When La2CoRh2Ni in C2/m (-0.8% uniaxial strain along [010]) is calculated with TM, the computed bandgap energy is 0.00 eV.
When Mg₄STeSe₂ in Amm2 is calculated with GGA-PBEsol, the computed bandgap energy is 1.64 eV.
When 4H-Ge (-2.4% [112̄0] uniaxial strain, lateral dimensions fixed) is calculated with HSE, the computed bandgap energy is 0.56 eV.
When SrMgAu₂Si₂ in P3̄m1 is calculated with HSEsol, the computed bandgap energy is 0.00 eV.
When BeMg₄Se₅ in I4̄ (at the lattice parameters of BeCd₄Se₅) is calculated with MGGAC, the computed bandgap energy is 4.04 eV.
When ZrPtAg in I4mm (at the lattice parameters of TiPtAg) is calculated with HSE, the computed bandgap energy is 0.00 eV.
We ran HSE on MgZnCdSe2Te in Cm and found that its computed bandgap energy is 1.54 eV.
When Y2RhAuAl4 in Amm2 is calculated with AM05, the computed bandgap energy is 0.00 eV.
We ran GGA-PBEsol on Ta2WRu2 in I4mm and found that its computed bandgap energy is 0.00 eV.
When Hg3SbAs2P3 in Cm is calculated with optB88-vdW (remark: doubtful: the gap is so narrow that the bands may be crossed or inverted), the computed bandgap energy is 0.13 eV.
When theta-Al₂O₃ ((001) plane strained biaxially by +2%) is calculated with GGA-PBEsol, the computed bandgap energy is 4.29 eV. Experimentally, unstrained Al2O3 (θ, C2/m) has a band gap of 7.4 eV.
When CoSi in Immm (under +3.38% shear between [010] and [001]) is calculated with GGA-PBEsol, the computed bandgap energy is 0.00 eV.
We ran SG4 on InGa₃Sb₂As₂ in Pm and found that its computed bandgap energy is 0.00 eV.
When NaMgZnBO₃Br₂ in R3 is calculated with HSE, the computed bandgap energy is 5.34 eV.
When BaSr₃O₄ in Cmmm is calculated with DD-r2SCANH, the computed bandgap energy is 5.19 eV.
We ran HSE on Pd₂AgZn in P4/mmm and found that its computed bandgap energy is 0.00 eV.
When MgHg3SeTe3 in R3m is calculated with r²SCAN (remark: doubtful: the gap is so narrow that the bands may be crossed or inverted), the computed bandgap energy is 0.05 eV.
When CaLaAsTe in R3m is calculated with LAK, the computed bandgap energy is 1.27 eV.
We ran HSE on K2Li2PtO4 in C2/m and found that its computed bandgap energy is 3.14 eV.
When AcBr2I in Cmcm (+1% uniaxial strain along [010]) is calculated with SCAN, the computed bandgap energy is 3.30 eV.
When CdZnSeTe in R3m ((101̄0) plane strained biaxially by +1.6%) is calculated with PBEsol+D3, the computed bandgap energy is 0.43 eV.
When HgMg₃Te₄ in Amm2 is calculated with r²SCAN, the computed bandgap energy is 1.30 eV.
When ZnAlB₄ in P6/mmm is calculated with HSE, the computed bandgap energy is 0.00 eV.
When CsKF2 in R-3m (on the lattice of RbKF2) is calculated with CAM-B3LYP, the computed bandgap energy is 11.16 eV.